We ran PET-MAD-S 1.6 (machine-learned potential) on GaAl2As3 (P3m1) (on the lattice of GaAl2P3) and found that its lowest zone-center optical phonon frequency (negative if imaginary) is 54.56 cm^-1.